Simulation summary

L12 Fe3Pt (+2.4% biaxial strain in the (110) plane, other dimensions held) was studied in PBEsol, where its magnetic moment equals 2.1 μB/atom. In experiments on unstrained Fe3Pt (Cu3Au (L1_2) type, ordered, Pm-3m), the saturation moment per atom is 2.2 μB (extrapolated to 0 K, magnetization). WCo2GeSi2 in P4mm was studied in r2SCAN, where its density equals 9.877 g/cm³, its mean distance to the nearest neighbour equals 2.454 Å, its lattice constant a equals 2.895 Å, its lattice constant c equals 8.639 Å and its mean distance from the W site to its 14 nearest neighbours equals 2.769 Å. Sc2GeC in R3m was studied in PBEsol (remark: without LO-TO splitting), where its highest zone-center phonon equals 552 cm-1. Within PBEsol, Zr2Ta2CN in P2/m is found to have a density of states within about 0.2 eV of the Fermi level of 0.547 states/eV per atom, a shear modulus (Hill average) of 87.37 GPa, a Young's modulus (Hill average) of 228.4 GPa, a Drude plasma energy (mean over directions) of 3.384 eV, a resistivity times mean free path, ρλ (mean over directions) of 15.32 10⁻¹⁶ Ω m² and a Poisson's ratio (Hill average) of 0.307. Within SevenNet-l3i5 (machine-learned potential), HfGeS4 in I41/a is found to have an elastic constant C44 of 26.92 GPa, a Poisson's ratio (Hill average) of 0.351, a longitudinal speed of sound in a polycrystal of 5.040 km/s, a transverse speed of sound in a polycrystal of 2.413 km/s and an elastic Debye temperature of 299.0 K. Within HSE06, Ca2Pt3Sb in R-3m is found to have a calculated band gap of 0.0 eV. RbGaGe in P63/mmc was studied in HSE06, where its density equals 4.123 g/cm³, its mean distance to the nearest neighbour equals 2.912 Å, its lattice constant a equals 4.262 Å, its lattice constant c equals 11.67 Å and its mean distance from the Rb site to its 12 nearest neighbours equals 3.816 Å. Within PBEsol, Mg2Cd3S4Se in Imm2 (+1.5% biaxial strain in the (001) plane) is found to have a lowest optical phonon at the zone centre (negative if imaginary) of 40.13 cm⁻¹, a mean electronic relative permittivity of 5.505 and a long-wavelength refractive index (mean over directions) of 2.346.